Compound & Space group & Case & Functional & Surface energy [J/m²] \\
\hline
tetragonal tantalum arsenide(100) slab & I4_1md & 5.2 Å film & PET-OMAD-S (machine-learned potential) & 2.46 \\